Computed values

formula; system; method; remark; ligand uptake energy (negative = exothermic) [eV]
fluorinated monoclinic ZrO₂(1̄11) surface at a F coverage of 18.0 nm⁻²; "reaction Zr* + F* + CH4(g) → Zr(CH3)* + HF(g) at a top Zr atom (originally bonded to 6 F; already out on the surface, 6.4 Å from its lattice site), restructured surface, 1.33 nm² supercell"; r2SCAN+rVV10; "not checked against measurements; includes a rearrangement of the surface; the surface has many rebuilt forms, and lower ones may exist; the surface is metastable, as it has a lower form"; 2.36